Calculated properties

Crystal, Symmetry, Case, Method, Result, experiment
antimony(III) fluoride, "R-3, #148", -, PBE, crystallographic density D_x 3.38 g/cm3; E_compound − E_competing phases 27 meV per atom; E_coh 3.84 eV atom⁻¹, "SbF3 (Ama2): cohesive energy 352 kcal/mol (298 K); SbF3 (orthorhombic, Ama2): density 4.379 g/cm³ (294 K)"
ZnNi(CN)2, "P-4m2, #115", -, r²SCAN, crystallographic density D_x 4.03 g/cm3; E_compound − E_competing phases 356 meV per atom; E_coh 4.91 eV atom⁻¹; electronic density of states at the Fermi level N(E_F) 0.11 per eV per atom, -
Cs4Sn3I2Br10, C2/m, -, r2SCAN+rVV10, crystallographic density D_x 4.43 g/cm3; E_compound − E_competing phases 26 meV per atom; E_coh 2.97 eV atom⁻¹, -
TlCoMn3O8, "R3m, #160", -, r2SCAN+rVV10, crystallographic density D_x 5.07 g/cm3; E_compound − E_competing phases 58 meV per atom; E_coh 4.90 eV atom⁻¹, -
CsBiW2O8, "P-3, #147", -, r²SCAN, crystallographic density D_x 5.27 g/cm3; E_coh 5.60 eV atom⁻¹, -
ordered Hf0.5Zr0.5Ni, "Pmma, #51", -, r²SCAN, crystallographic density D_x 9.89 g/cm3; E_coh 5.82 eV atom⁻¹; electronic density of states at the Fermi level N(E_F) 0.52 per eV per atom, -
Zr2V3Ni, "P63/mmc, #194", -, r²SCAN, crystallographic density D_x 6.88 g/cm3; E_compound − E_competing phases 29 meV per atom; E_coh 5.13 eV atom⁻¹; electronic density of states at the Fermi level N(E_F) 0.85 per eV per atom, -
CsIn2I6, "F222, #22", -, PBE, crystallographic density D_x 1.61 g/cm3; E_coh 2.23 eV atom⁻¹, -
Ga5P6H3, "P1, #1", -, r²SCAN, crystallographic density D_x 3.56 g/cm3; E_compound − E_competing phases 50 meV per atom; E_coh 3.30 eV atom⁻¹, -
K3(BH4)H2, P3m1, -, PBE, crystallographic density D_x 1.30 g/cm3; E_compound − E_competing phases 23 meV per atom; E_coh 2.54 eV atom⁻¹, -
MgNiFeO4, Imma, -, r2SCAN+U, crystallographic density D_x 4.64 g/cm3; electronic density of states at the Fermi level N(E_F) 0.198 per eV per atom, -
AcPoCl, Pnma, -, r2SCAN+rVV10, crystallographic density D_x 8.15 g/cm3; E_compound − E_competing phases 6 meV per atom; E_coh 4.79 eV atom⁻¹, -
hollandite NaMn4O8, -, -, r2SCAN+U, crystallographic density D_x 4.43 g/cm3; E_compound − E_competing phases 20 meV per atom; electronic density of states at the Fermi level N(E_F) 0.36 per eV per atom, -
Cu2Mg2O5, "P-1, #2", -, r2SCAN+rVV10, crystallographic density D_x 4.83 g/cm3; E_compound − E_competing phases 66 meV per atom; E_coh 4.55 eV atom⁻¹, -
LiMnF3, "P-1, #2", -, r²SCAN, crystallographic density D_x 3.48 g/cm3; E_compound − E_competing phases 36 meV per atom; E_coh 4.46 eV atom⁻¹, -
MgMnS2, P2221, -, r²SCAN, crystallographic density D_x 3.40 g/cm3; E_compound − E_competing phases 48 meV per atom; E_coh 4.06 eV atom⁻¹, -
K5Cu4Sn4Sb6, "R-3m, #166", no spin, r²SCAN, crystallographic density D_x 4.72 g/cm3; E_coh 2.86 eV atom⁻¹; electronic density of states at the Fermi level N(E_F) 0.109 per eV per atom, -
KSb2O3Br, "R3m, #160", -, r2SCAN+rVV10, crystallographic density D_x 4.21 g/cm3; E_compound − E_competing phases 51 meV per atom; E_coh 3.91 eV atom⁻¹, -
Pr3SbTe3, "R3c, #161", -, PBE, crystallographic density D_x 6.95 g/cm3; E_compound − E_competing phases 5 meV per atom, -
Li2Ca, "Fm-3m, #225", -, r²SCAN, crystallographic density D_x 0.81 g/cm3; E_coh 1.30 eV atom⁻¹; electronic density of states at the Fermi level N(E_F) 0.76 per eV per atom, -
ordered Cs1.5Rb0.5Te3, "Pm, #6", -, r²SCAN, crystallographic density D_x 4.61 g/cm3; E_compound − E_competing phases 10 meV per atom; E_coh 2.54 eV atom⁻¹, -
Li2BaO2, "P-3m1, #164", -, r2SCAN+rVV10, crystallographic density D_x 4.47 g/cm3; E_compound − E_competing phases 133 meV per atom; E_coh 4.44 eV atom⁻¹, -
NaMnFeO4, "P-1, #2", -, r2SCAN+U, crystallographic density D_x 3.97 g/cm3; E_compound − E_competing phases 24 meV per atom, -
NaGeCl3, R3c, -, rev-vdW-DF2, crystallographic density D_x 2.59 g/cm3; E_compound − E_competing phases 6 meV per atom, -